Zn₃Ti₉CN₂ in P3̄m1, No. 164 by SG4 (remark: doubtful: it includes the strain energy of another functional's geometry) -> mixing energy relative to Ti₃ZnN and Ti₃ZnC in the Pm3̄m structure -1.897 meV atom⁻¹